Simulation summary

Within r²SCAN shifted to the HSE06 gap, K2BiHgO4 (space group C2) is found to have a nb(589 nm) of 2.32, a refractive index at 589 nm at 8° to the c axis of 2.84 and a refractive index at 589 nm nearly parallel to a* of 2.94.
AgLaP₂Se₆ (space group P-31c) was studied in r²SCAN+rVV10 shifted to the HSE06 gap, where its calculated blueshift of the absorption onset from the bandgap equals 0.23 eV, its photon energy at which the direct absorption coefficient reaches 10 μm⁻¹ equals 2.93 eV, its direct contribution to the absorption coefficient at 589 nm equals 0.00 per μm and its limiting efficiency of a 0.5-micrometre-thick solar cell based on the direct absorption spectrum equals 11.6 %.
CoFeScP₂ (space group I-4m2) was studied in r2SCAN, where its mean interband ε″ (800–2500 nm) equals 31.
Mn₃Sm₂Sb₄S₁₂ (space group P-1) was studied in HSE06 (remark: 4f levels left out), where its calculated direct band gap equals 2.03 eV and its calculated band-gap energy (incl. SOC) equals 1.67 eV. When Mn3Sm2Sb4S12 (C2/m) is measured, the optical gap is 1.5 eV.